A (013)-oriented surface of GeOS [I212121] was studied in r2SCAN meta-GGA (remark: perhaps lowered by a distortion), where its surface energy equals 0.84 J/m^2. Within vdW-DF-cx, GeSb2O5 [Cmc21] is found to have a ρ_calc of 5.85 g/cm³ and an E_hull (compound itself excluded from the hull) of 46 meV per atom. W2MoTc [Fm-3m] (spin-orbit: if heavy) was studied in Eliashberg theory (on r2SCAN's linear response, with PBEsol's spin-orbit correction), where its isotropic Eliashberg Tc (r2SCAN, SOC-corrected where applicable) equals 8.4 K, its anisotropic Migdal–Eliashberg critical temperature Tc (r²SCAN, SOC-corrected where applicable) equals 8.7 K, its electron-phonon coupling strength from r²SCAN with any correction for spin-orbit interaction equals 0.82, its r2SCAN logarithmically averaged phonon energy ħω_log, with the spin-orbit coupling correction if any equals 18.4 meV, its Sommerfeld constant from r2SCAN with any spin-orbit coupling correction included equals 11.87 mJ/(mol K²) and its clean-limit λL (r2SCAN, SOC-corrected where applicable) equals 44 nm. Hf2Nb7V2Tc [P4/mmm] was studied in r2SCAN meta-GGA, where its ρ_calc equals 9.49 g/cm³, its atomization energy per atom equals 6.16 eV per atom and its Fermi-level density of states equals 1.328 per eV per atom. Within HSE06 hybrid DFT, BeAl2SnP4 [I-4] is found to have a calculated lowest direct bandgap of 2.16 eV and a calculated Eg^SOC of 1.88 eV. Within DD-r2SCANH with spin-orbit coupling, CaGaB3O7 [Cmme] is found to have a calculated E_gap of 8.49 eV. The (01-11) surface of SrCaIn4As4 [P-3m1] was studied in r2SCAN meta-GGA (remark: may be polar), where its surface energy equals 0.74 J/m^2. In2Se3 [Cmc21] (carriers: both) was studied in HSE06 with spin-orbit coupling where it matters, over all directions, where its electron effective mass m* equals 0.26 m₀. Experiment gives In2Se3 (phase not stated) an electron mass of 0.24 m_e. Within r2SCAN meta-GGA, ScTeSe [P-1] is found to have a magnetic moment of 0.00 μ_B/atom. Within r2SCAN meta-GGA, Dy3O4F [R-3m] is found to have a compression modulus of 155 GPa. Within Boltzmann equation in PET-OMat, on a structure that the potential relaxed and DFT didn't, Ni4VPO8F2 [P21/c] (temperature: 300) is found to have an average phonon thermal conductivity at 300 K from Boltzmann transport with an ML potential of 2.52 W m-1 K-1, a largest eigenvalue of the κl tensor at 300 K (MLIP + BTE) of 2.96 W m-1 K-1, a MLIP-BTE phonon thermal conductivity at 300 K, minimised over all directions of 2.18 W m-1 K-1, a max-to-min anisotropy ratio of the phonon thermal conductivity at 300 K from BTE calculations with a machine-learned force field of 1.36, an orientation-averaged phonon thermal conductivity at 300 K excluding phonon-isotope scattering (BTE with MLIP force constants) of 2.52 W m-1 K-1 and a mode-averaged relative phonon linewidth ⟨Γ/ω⟩ (MLFF + BTE, 300 K) of 2.70 %. Within r2SCAN meta-GGA, ordered In0.25Ga0.75N [Pmn21] is found to have an average volume per atom of 12.3 Å3/atom. Within r2SCAN meta-GGA, ordered SnTe0.2S0.8 [Cmc21] is found to have an elastic shear modulus of 14 GPa and a tensile modulus of 35 GPa. Bi2Cu3PdO7 [P2/m] was studied in r2SCAN meta-GGA, where its compression modulus equals 143 GPa. Y2HfO5 [Cmcm] was studied in r2SCAN meta-GGA, where its elastic shear modulus equals 51 GPa and its tensile modulus equals 139 GPa. Within SCAN, BaLaIr2Si6 [P4mm] is found to have a calculated E_gap of 0.00 eV. Tl2PbBi2 [I4mm] was studied in G0W0@r2SCAN, where its G0W0 quasiparticle lifetime of electrons 2 eV above the Fermi level equals 8.2 fs, its G0W0 electron inelastic mean free path at 2 eV equals 8.0 nm, its G0W0 electron inelastic mean free path at 5 eV equals 1.6 nm, its τh at 2 eV (G₀W₀) equals 7.1 fs and its inelastic scattering length of holes at 2 eV in the G0W0 approximation equals 6.0 nm. Within ensemble Monte Carlo (on r2SCAN's valleys corrected by HSE06), Cd3Ga2As2Se2S [Cm] is found to have an average electron velocity over the first 50 nm at 100 kV/cm of 4.61 10⁷ cm/s and an electron vd (100 kV/cm) of 0.73 10⁷ cm/s. ordered Sn0.75Ge0.25S [R3] was studied in r2SCANh, of the electrons alone, at long wavelengths, where its birefringence magnitude equals 0.058 and its n equals 2.851. Within r2SCANh, GeNbWO5N [Cc] is found to have an average volume per atom of 12.6 Å3/atom. Ti4MoN2 [I4/mmm] was studied in r2SCAN meta-GGA, where its formation energy from the elements equals -1.20 eV per atom. NaBi4Mg2O4F9 [Cmc21] was studied in HSE06 hybrid DFT, where its average volume per atom equals 13.4 Å3/atom. The (100) surface of Ca2PdH4 [Pnma] was studied in r2SCAN meta-GGA, where its surface energy equals 0.76 J/m^2. LiSr2AlBi2H2 [P-4m2] was studied in HSE06 hybrid DFT (remark: with a line 96% as strong at 775 cm⁻¹), where its HSE06 frequency of the most intense IR mode equals 722 cm-1.